BaCoIrAs2 (space group F222) by BLYP (remark: doubtful: it includes the strain energy of another functional's geometry) -> ΔH_mix relative to BaIr₂As₂ (I4/mmm) and BaCo₂As₂ (I4/mmm) 8.349 meV per atom
Ba2Co3IrAs4 (space group C222) by BLYP (remark: doubtful: it includes the strain energy of another functional's geometry) -> ΔH_mix relative to BaIr₂As₂ (I4/mmm) and BaCo₂As₂ (I4/mmm) -15.79 meV per atom